Computed values

Mg₂PI [No. 166] | BLYP+D3(BJ) | formation energy -1.1 eV/atom
W₂BSi [No. 187] | DFT (PBEsol) | formation energy -0.1 eV/atom